| Compound | System | Theory | Remark | Result |
|---|---|---|---|---|
| a free-standing (111) film of 5 cation layers cut from polar orthorhombic (Pca21) Hf0.5Zr0.5O2 | polar axis c, Hf and Zr in alternate planes, at +1.5% biaxial strain, with 1 × (OH⁻ added on the positive face and H⁺ added on the negative face) per 47 Å² cell | one-shot HSE06 on r²SCAN+rVV10 orbitals and geometries | not checked against measurements; sensitive to the arrangement of H; the k-mesh can miss a band edge | surface ionization energy at the positive end of the polarization 7.32 eV; IP on the negative side of the polarization 6.63 eV; electron affinity of the positive polar surface 2.03 eV; electron affinity (negative polarization face) 1.34 eV; calculated bandgap energy (counting any surface states) 5.29 eV |
| free-standing (010) slab of monoclinic (P21/c) ZrO2 with 6 cation layers | 2 N substituted for 3 O, 1× per 27 Å² surface cell on each side | r²SCAN+rVV10 | not checked against measurements; the k-mesh can miss a band edge | ionisation energy (mean of both faces) 7.19 eV; electron affinity E_vac − EC (avg. of both sides) 4.25 eV; calculated bandgap energy (counting any surface states) 2.95 eV |